First-principles data

* Ba2CP2Br2 in C2/m, No. 12: r²SCAN mean distance from P to its nearest neighbour 1.636 Å